DFT results

When P42/nmc tetragonal Hf0.5Zr0.5O2, Ba on 3.12% of cation sites, compensating O vacancies on 1.56% of O sites (film constrained in plane to the (001) net of the polar phase, biaxially strained by -3%, own lowest-energy orientation, alloy modeled by one Zr16Hf15BaO63 SQS) is calculated with DFT (PBEsol) (remark: the same calculation in r2SCAN+rVV10 missed its lab check; the tetragonal cell is distorted, and is tetragonal only on average), the mean static dielectric constant at fixed strain is 29.1, the static relative permittivity perpendicular to the film (constant strain, fourfold axis normal to the film) is 21.0, the smallest principal value of εr^S (static) is 21.0, the intermediate principal static κ at fixed strain is 30.3 and the highest principal component of the static clamped-strain permittivity is 36.1.
We ran HSE06 hybrid DFT on polar orthorhombic (Pca21) ZrO2 with Sc on 6.25% of the cation sites and Mo on 3.12% of the cation sites (stress-free, one quasi-random Zr29Sc2MoO64 cell) and found that its mean static dielectric constant at fixed strain is 26.1, its εaa(0) at fixed strain, a being the long axis is 21.2, its ε22(0), electronic plus ionic, at fixed strain is 28.2 and its static dielectric constant along the polar c axis at fixed strain is 28.9.
When ZrO2:(Ba,W) in the polar Pca2₁ phase, on 6.25% and 6.25% of cation sites respectively (relaxed lattice parameters and positions (zero stress), one Zr28Ba2W2O64 SQS, no configurational averaging) is calculated with HSE06 hybrid DFT (remark: the polar phase is strongly distorted; linear only in small fields; functionals disagree widely), the mean static dielectric constant at fixed strain is 43.3, the εaa(0) at fixed strain, a being the long axis is 24.1, the ε22(0), electronic plus ionic, at fixed strain is 41.4 and the static dielectric constant along the polar c axis at fixed strain is 64.4.
When Sr-doped anatase TiO2 with 1 Sr substituting for Ti and 1 oxygen vacancy per 16 formula units (lowest arrangement found, stress-free, space group Pm, the ideal anatase cell's axes a ≤ b, single domain at 0 K and fixed strain) is calculated with DFT (PBEsol) (remark: the same calculation in r2SCAN+rVV10 missed its lab check; the cell is polar, so this may be a frozen ferroelectric's response), the mean zero-frequency dielectric permittivity ε(0) is 46.6, the εa(0) is 40.4, the static permittivity in the b direction is 75.0 and the total (ionic + electronic) dielectric constant in the c direction is 24.3.
When polar orthorhombic (Pca21) Hf0.25Zr0.75O2 with uncompensated vacancies on 3.12% of the O sites (stress-free, one quasi-random Zr24Hf8O62 cell) is calculated with DFT-LDA (remark: not checked against measurements), the mean static dielectric constant at fixed strain is 23.7, the ⟨ε∞⟩ is 5.98, the εaa(0) at fixed strain, a being the long axis is 21.2, the ε22(0), electronic plus ionic, at fixed strain is 25.8 and the static dielectric constant along the polar c axis at fixed strain is 24.2.
When Ge-doped monoclinic Hf0.5Zr0.5O2 (P21/c) with 6.25% of cation sites substituted (film constrained in plane to the (001) net of the polar phase, biaxially strained by -1%, own lowest-energy orientation, alloy modeled by one Hf15Zr15Ge2O64 SQS) is calculated with DFT-LDA (remark: not checked against measurements), the mean static dielectric constant at fixed strain is 18.3, the out-of-plane static permittivity at fixed strain, long axis along the film normal and twofold axis in plane is 15.4, the ⟨ε∞⟩ is 5.16, the smallest principal value of εr^S (static) is 15.2, the intermediate principal static κ at fixed strain is 19.5 and the highest principal component of the static clamped-strain permittivity is 20.3.
We ran DFT (PBEsol) on HfO2 with the monoclinic P21/c structure and dual cation substitution by Gd (12.5%) and Ta (12.5%) (relaxed lattice parameters and positions (zero stress), one Hf24Gd4Ta4O64 SQS, no configurational averaging) and found that its mean static dielectric constant at fixed strain is 19.6, its smallest principal value of εr^S (static) is 15.8, its intermediate principal static κ at fixed strain is 20.4 and its highest principal component of the static clamped-strain permittivity is 22.7.
When Pca21-phase ZrO2 doped with 3.12% Al and 3.12% Ga (cation-site basis) and containing 1.56% compensating O vacancies (O-site basis) (relaxed lattice parameters and positions (zero stress), one Zr30AlGaO63 SQS, no configurational averaging) is calculated with r2SCAN meta-GGA, the mean static dielectric constant at fixed strain is 29.0, the εaa(0) at fixed strain, a being the long axis is 21.5, the ε22(0), electronic plus ionic, at fixed strain is 29.3 and the static dielectric constant along the polar c axis at fixed strain is 36.1.
We ran DFT (PBEsol) on anatase-phase TiO2 in which 1 Zn and 1 W replace Ti atoms in a cell of 8 formula units (lowest-energy configuration found, relaxed to zero stress, space group P-42m, parent anatase axes with a ≤ b, single domain at 0 K and constant strain) (remark: the same calculation in r2SCAN+rVV10 missed its lab check) and found that its mean zero-frequency dielectric permittivity ε(0) is 43.7, its εa(0) is 53.6, its static permittivity in the b direction is 53.6 and its total (ionic + electronic) dielectric constant in the c direction is 24.0.
We ran DFT (PBEsol) on Sc-doped rutile TiO2 with 2 Sc replacing Ti and 1 O vacancy per 8 formula units (most stable configuration found, (001)-oriented film, 0% in-plane biaxial strain, Imm2 symmetry, axes of the ideal rutile cell (a ≤ b), monodomain at 0 K and fixed strain) (remark: the same calculation in r2SCAN+rVV10 missed its lab check; undoped rutile TiO2 comes out much too soft) and found that its mean zero-frequency dielectric permittivity ε(0) is 40.0, its out-of-plane static κ is 41.3, its εa(0) is 39.3, its static permittivity in the b direction is 39.3 and its total (ionic + electronic) dielectric constant in the c direction is 41.3.
We ran DFT (PBEsol) on tetragonal (P42/nmc) HfO2 with Dy on 6.25% of the cation sites and compensating vacancies on 1.56% of the O sites (stress-free, one quasi-random Hf30Dy2O63 cell) (remark: the same calculation in r2SCAN+rVV10 missed its lab check; linear only in small fields) and found that its mean static dielectric constant at fixed strain is 60.8, its smallest principal value of εr^S (static) is 21.5, its intermediate principal static κ at fixed strain is 76.9 and its highest principal component of the static clamped-strain permittivity is 83.9.
When monoclinic Hf0.5Zr0.5O2, space group P21/c, anion-doped with nitrogen (9.38% of anion sites) and containing 4.69% compensating oxygen vacancies (relaxed lattice parameters and positions (zero stress), one Hf16Zr16O55N6 SQS, no configurational averaging) is calculated with DFT (PBEsol), the mean static dielectric constant at fixed strain is 19.7, the smallest principal value of εr^S (static) is 16.9, the intermediate principal static κ at fixed strain is 20.5 and the highest principal component of the static clamped-strain permittivity is 21.6.
We ran HSE06 hybrid DFT on tetragonal P42/nmc ZrO2 co-doped with Ta on 6.25% of cation sites and N on 3.12% of anion sites (relaxed lattice parameters and positions (zero stress), one Zr30Ta2O62N2 SQS, no configurational averaging) (remark: the same calculation in r2SCAN+rVV10 missed its lab check) and found that its mean static dielectric constant at fixed strain is 49.1, its smallest principal value of εr^S (static) is 19.4, its intermediate principal static κ at fixed strain is 60.8 and its highest principal component of the static clamped-strain permittivity is 67.1.
We ran r2SCAN meta-GGA on the polar Pca2₁ phase of Hf0.5Zr0.5O2 with 6.25 cat.% Ba and compensating vacancies on 3.12% of O sites ((001) film, εxx = εyy = +2%, single SQS cell (Hf15Zr15Ba2O62)) (remark: not checked against measurements) and found that its mean static dielectric constant at fixed strain is 28.1, its out-of-plane static dielectric constant at fixed strain is 30.6, its ⟨ε∞⟩ is 4.77, its εaa(0) at fixed strain, a being the long axis is 24.0, its ε22(0), electronic plus ionic, at fixed strain is 29.7 and its static dielectric constant along the polar c axis at fixed strain is 30.6.
We ran HSE06 hybrid DFT on (Sc, P)-codoped t-HfO2 (P42/nmc) with dopants on 9.38% and 9.38% of cation sites, respectively (relaxed lattice parameters and positions (zero stress), one Hf26Sc3P3O64 SQS, no configurational averaging) (remark: the same calculation in r2SCAN+rVV10 missed its lab check; the tetragonal cell is distorted, and is tetragonal only on average; the cell is held, and may deform if free) and found that its mean static dielectric constant at fixed strain is 32.1, its smallest principal value of εr^S (static) is 22.6, its intermediate principal static κ at fixed strain is 32.6 and its highest principal component of the static clamped-strain permittivity is 40.9.
We ran r²SCAN+rVV10 on the polar Pca2₁ phase of HfO2 with 9.38 cat.% Mg and compensating vacancies on 4.69% of O sites (relaxed lattice parameters and positions (zero stress), one Hf29Mg3O61 SQS, no configurational averaging) and found that its mean static dielectric constant at fixed strain is 22.0, its εaa(0) at fixed strain, a being the long axis is 18.6, its ε22(0), electronic plus ionic, at fixed strain is 22.3 and its static dielectric constant along the polar c axis at fixed strain is 25.0.